{"compound": "TiN (100), bare", "system": "reaction MoO2Cl2 → MoO2Cl* + Cl* at a full inhibitor layer of 1,3-dimethylimidazol-2-ylidene (bound by IMe → C5H7N2* + ½ H2; 3.4 per nm²), less one molecule per cell,, 1.78 nm² cell, gas at 10 Pa", "method": "transition-state theory on r2SCAN+rVV10", "remark": "not checked against measurements; its electronic state is in doubt; the product can fall back, so it assumes a further step that takes 1 s; with estimated vibrations", "log10 of the site-normalized net reaction rate in s⁻¹ at 250 °C, with competing channels neglected": -6.6, "log10 of the site-normalized net reaction rate in s⁻¹ at 400 °C, with competing channels neglected": -4.9, "log10 of the site-normalized net reaction rate in s⁻¹ at 550 °C, with competing channels neglected": -3.8}
{"compound": "β-Si3N4(0001) surface with OH and NH densities of 6.0 and 6.0 nm⁻², respectively", "system": "reaction O-H* + HfCl4 → O-HfCl3* + HCl at a full inhibitor layer of (dimethylamino)trimethylsilane (bound by SiMe3(NMe2) + H* → SiC3H9* + C2H7N; 2.0 per nm²), less one molecule per cell,, 1.50 nm² cell, gas at 10 Pa", "method": "transition-state theory on HSE06-D3(BJ)//r2SCAN+rVV10", "remark": "not checked against measurements; from a constrained structure, not a true saddle; the slab has a lower form; with estimated vibrations", "log10 of the site-normalized net reaction rate in s⁻¹ at 150 °C, with competing channels neglected": -5.8, "log10 of the site-normalized net reaction rate in s⁻¹ at 250 °C, with competing channels neglected": -2.2, "log10 of the site-normalized net reaction rate in s⁻¹ at 350 °C, with competing channels neglected": 0.3}
{"compound": "amorphous SiO2 with 4.1 OH per nm²", "system": "reaction O-H* + Ru(tmm)(CO)3 → O-Ru(CO)3(tmm·H)* (Ru(tmm)(CO)3 = tricarbonyl(trimethylenemethane)ruthenium) at a full inhibitor layer of butyltrihydroxysilane (bound by Si(nBu)(OH)3 + H* → SiC4H11O2* + H2O; 2.8 per nm²), 1.45 nm² cell, gas at 10 Pa", "method": "transition-state theory on r2SCAN+rVV10", "remark": "not checked against measurements; from a constrained structure, not a true saddle; one patch of a glass that a learned potential made; the product can fall back, so it assumes a further step that takes 1 s; the slab has a lower form; the true top may be higher; with estimated vibrations", "log10 of the site-normalized net reaction rate in s⁻¹ at 150 °C, with competing channels neglected": -12.3, "log10 of the site-normalized net reaction rate in s⁻¹ at 250 °C, with competing channels neglected": -12.7, "log10 of the site-normalized net reaction rate in s⁻¹ at 350 °C, with competing channels neglected": -12.9}
{"compound": "clean (0001) surface of ruthenium", "system": "reaction [C2H5O]* + Ru(tmm)(CO)3 → [C2H5O]Ru(tmm)(CO)2* + CO (Ru(tmm)(CO)3 = tricarbonyl(trimethylenemethane)ruthenium) at a full inhibitor layer of ethanol (bound by EtOH → C2H5O* + ½ H2; 5.7 per nm²), less one molecule per cell,, 1.57 nm² cell, gas at 10 Pa", "method": "transition-state theory on optB88-vdW//r2SCAN+rVV10", "remark": "not checked against measurements; from a constrained structure, not a true saddle; the top may be a constrained point on the way into the layer; with estimated vibrations", "log10 of the site-normalized net reaction rate in s⁻¹ at 150 °C, with competing channels neglected": -2.1, "log10 of the site-normalized net reaction rate in s⁻¹ at 250 °C, with competing channels neglected": -2.0, "log10 of the site-normalized net reaction rate in s⁻¹ at 350 °C, with competing channels neglected": -1.9}
{"compound": "amorphous Al2O3 surface bearing 7.2 OH groups per nm²", "system": "reaction [C6H6N]* + Mo(NtBu)2(NMe2)2 → NMe2* + [C6H6N]Mo(NtBu)2(NMe2) (Mo(NtBu)2(NMe2)2 = bis(tert-butylimido)bis(dimethylamido)molybdenum) at a full inhibitor layer of aniline (bound by aniline + OH* → C6H6N* + H2O; 4.5 per nm²), 1.11 nm² cell, gas at 10 Pa", "method": "transition-state theory on rev-vdW-DF2//r2SCAN+rVV10", "remark": "not checked against measurements; a higher saddle may lie on the way; a surface atom is drawn up, over an unknown barrier; an inhibitor lifts off the surface, over an unknown barrier; crowded by its periodic images; from a constrained structure, not a true saddle; includes a rearrangement of the surface; one patch of a glass that a learned potential made; the slab has a lower form; the top may be a constrained point on the way into the layer; with estimated vibrations", "log10 of the site-normalized net reaction rate in s⁻¹ at 150 °C, with competing channels neglected": -36.1, "log10 of the site-normalized net reaction rate in s⁻¹ at 250 °C, with competing channels neglected": -29.5, "log10 of the site-normalized net reaction rate in s⁻¹ at 350 °C, with competing channels neglected": -25.6}
{"compound": "amorphous HfO2 surface bearing 6.7 OH groups per nm²", "system": "reaction Hf(NMe2)4 → HfC8H24N4(H)* (in which the surface's O-H bond parts, with what it took from the surface in brackets; Hf(NMe2)4 = tetrakis(dimethylamido)hafnium) at a full inhibitor layer of bis(dimethylamino)dimethylsilane (bound by SiMe2(NMe2)2 + H* → SiC4H12N* + C2H7N; 1.7 per nm²), less one molecule per cell,, 1.19 nm² cell, gas at 10 Pa", "method": "transition-state theory on HSE06-D3(BJ)//r2SCAN+rVV10", "remark": "not checked against measurements; one patch of a glass that a learned potential made; other bonds change too; the product can fall back, so it assumes a further step that takes 1 s; with estimated vibrations", "log10 of the site-normalized net reaction rate in s⁻¹ at 150 °C, with competing channels neglected": 4.1, "log10 of the site-normalized net reaction rate in s⁻¹ at 250 °C, with competing channels neglected": 4.1, "log10 of the site-normalized net reaction rate in s⁻¹ at 350 °C, with competing channels neglected": 3.8}
{"compound": "clean (110) surface of molybdenum", "system": "reaction [C5H4N]* + HfCl4 → Cl* + [C5H4N]HfCl3* at a full inhibitor layer of pyridine (bound by pyridine → C5H4N* + ½ H2; 4.6 per nm²), 1.54 nm² cell, gas at 10 Pa", "method": "transition-state theory on rev-vdW-DF2//r2SCAN+rVV10", "remark": "not checked against measurements; the product can fall back, so it assumes a further step that takes 1 s; with estimated vibrations", "log10 of the site-normalized net reaction rate in s⁻¹ at 150 °C, with competing channels neglected": -10.9, "log10 of the site-normalized net reaction rate in s⁻¹ at 250 °C, with competing channels neglected": -11.4, "log10 of the site-normalized net reaction rate in s⁻¹ at 350 °C, with competing channels neglected": -11.6}
{"compound": "clean (110) surface of tungsten", "system": "reaction MoOF4 → MoF4* + O* at a full inhibitor layer of acetylacetone (enol) (bound by Hacac → C5H7O2* + ½ H2; 2.7 per nm²), 1.48 nm² cell, gas at 10 Pa", "method": "transition-state theory on optB88-vdW//r2SCAN+rVV10", "remark": "not checked against measurements; from a constrained structure, not a true saddle; the adsorbed precursor is ionized, so this holds only at about one per cell; the product can fall back, so it assumes a further step that takes 1 s; with estimated vibrations", "log10 of the site-normalized net reaction rate in s⁻¹ at 250 °C, with competing channels neglected": -8.2, "log10 of the site-normalized net reaction rate in s⁻¹ at 400 °C, with competing channels neglected": -7.8, "log10 of the site-normalized net reaction rate in s⁻¹ at 550 °C, with competing channels neglected": -8.8}